Compound & Space group & Theory & Enthalpy of formation [eV atom⁻¹] \\
\hline
Cd3PbSe2Te2 & Fmm2, no. 42 & PET-OMat-S (machine-learned potential) & -0.46 \\